{"formula": "ordered Sc₀.₈In₀.₂N", "sg": "I4/m", "case": "(001) face, 6.8-Å-thick slab", "xc": "DFT (LDA)", "remark": "doubtful: it includes the strain energy of another functional's geometry", "surface energy σ [J/m²]": 1.43}
{"formula": "IrCoSi2", "sg": "P21", "case": "(100) surface, 4.6 Å film", "xc": "PET-OMat-S (machine-learned potential)", "surface energy σ [J/m²]": 1.58}
{"formula": "tetragonal YOCl", "sg": "P4/nmm", "case": "(100) surface, 7.8 Å film", "xc": "DFT-PBEsol", "surface energy σ [J/m²]": 0.87}
{"formula": "CoAg", "sg": "R-3m", "case": "(11-20) surface, 6.7 Å film", "xc": "DFT-PBE", "remark": "doubtful: it includes the strain energy of another functional's geometry", "surface energy σ [J/m²]": 1.31}
{"formula": "beta-silver telluride", "case": "(010) face, 9.1-Å-thick slab", "xc": "DFT-PBE", "surface energy σ [J/m²]": 0.14}
{"formula": "Pb₄SSeTe₂", "sg": "C2/m", "case": "(010) face, 6.6-Å-thick slab", "xc": "PET-OMAD-S (machine-learned potential)", "surface energy σ [J/m²]": 0.55}
{"formula": "Hg₂ZnTe₃", "sg": "Imm2", "case": "(010) face, 13.8-Å-thick slab", "xc": "r²SCAN+rVV10", "remark": "doubtful: it includes the strain energy of another functional's geometry", "surface energy σ [J/m²]": 0.26}
{"formula": "CsGaS₂-mC16", "case": "(100) face, 10.7-Å-thick slab", "xc": "PET-OMat-S (machine-learned potential)", "surface energy σ [J/m²]": 0.17}
{"formula": "MnFeNi2", "sg": "I-4m2", "case": "(100) surface, 3.5 Å film", "xc": "DFT-PBEsol", "remark": "not the ground state", "surface energy σ [J/m²]": 2.31}
{"formula": "SrNi₂As₂", "sg": "I4/mmm", "case": "(101) face, 7.7-Å-thick slab", "xc": "SevenNet-0 (machine-learned potential)", "surface energy σ [J/m²]": 0.61}
{"formula": "hcp copper", "case": "(0001) face, 16.5-Å-thick slab", "xc": "DFT-PBEsol", "surface energy σ [J/m²]": 1.59, "experiment": "Cu (Fm-3m): mean surface energy = 1.78 J/m²"}
{"formula": "TiSnO₄", "sg": "Cmmm", "case": "(010) face, 10.1-Å-thick slab", "xc": "MACE-MPA-0 (machine-learned potential)", "surface energy σ [J/m²]": 0.83}